First-principles data

RPBE run on SrMgCuSb2 (P3m1, No. 156) finished: density of electronic states g(E) within roughly 0.2 eV on either side of the Fermi level = 0.487 states/eV per atom
SCAN run on CuS (P42/mmc) finished: density of electronic states g(E) within roughly 0.2 eV on either side of the Fermi level = 0.380 states/eV per atom, mean carrier speed at the Fermi energy = 6.394 10⁵ m/s
DFT (PBEsol) run on Fe3Co2 (I4/mmm, No. 139), ε_biax = +0.75% in the (001) plane finished: density of electronic states g(E) within roughly 0.2 eV on either side of the Fermi level = 0.695 states/eV per atom, spin polarization P close to the Fermi level = -57.02 %, largest local magnetic moment (spin contribution) = 2.708 Bohr magnetons, energy relative to the unstrained structure = 0.983 meV per atom, average in-plane normal stress (+ tensile, − compressive) = 2.122 GPa
MS2 run on NbP (P-6m2), -0.75% biaxial strain in the (0001) plane finished: density of electronic states g(E) within roughly 0.2 eV on either side of the Fermi level = 0.195 states/eV per atom, mean carrier speed at the Fermi energy = 3.299 10⁵ m/s